Computed values

Ag3PS2Te2 (space group Pc, monoclinic)
functional: r2SCAN meta-GGA
mh* (harmonic average over directions): 0.735 m0

In5Cl3I2 (space group C2/m)
functional: DFT (PBEsol)
remark: doubtful: it relaxed to a cell whose proportions differ from the given one's by over 8%
mh* (harmonic average over directions): 0.284 m0
G_VRH: 3.67 GPa
isotropic Young's modulus in the Voigt–Reuss–Hill (VRH) scheme: 10.11 GPa
ν_VRH: 0.377
longitudinal sound speed in the polycrystalline material: 1.994 km/s

barium strontium sulfide Ba2SrS3 (space group P-3m1, trigonal)
functional: HLE17
mh* (harmonic average over directions): 0.766 m0

Ca6OSSi2 (space group C2/m, monoclinic)
functional: HSE06 hybrid DFT
mh* (harmonic average over directions): 0.249 m0

Ga6SSeTe4 (space group Cm, monoclinic)
functional: N12
mh* (harmonic average over directions): 0.488 m0

In3GaSe4Te4 (space group P1)
functional: HSEsol
mh* (harmonic average over directions): 0.395 m0

ordered SbSe0.5S1.5 (space group Cm, monoclinic)
functional: r2SCAN+D3(BJ)
mh* (harmonic average over directions): 0.337 m0
formation energy referenced to the C2/m phases of SbSe2 and SbS2: -0.921 meV atom⁻¹

Cd3Zn2S2Se3 (space group R3m)
functional: r2SCAN meta-GGA
mh* (harmonic average over directions): 0.361 m0

HfZrS2Se2 (space group C2/m), sheet, 3 layers
functional: r2SCAN+D3(BJ)
mh* (harmonic average over directions): 0.234 m0

BiNO4 (space group Aem2, orthorhombic)
functional: SG4
mh* (harmonic average over directions): 3.021 m0

indium vanadium oxide In2V2O7 (space group C2/m, monoclinic)
functional: EV93
remark: doubtful: the gap is so narrow that the bands may be inverted
mh* (harmonic average over directions): 1.377 m0

Mg4MnSTe4 (space group I-4, tetragonal)
functional: r2SCAN meta-GGA
remark: doubtful
mh* (harmonic average over directions): 0.611 m0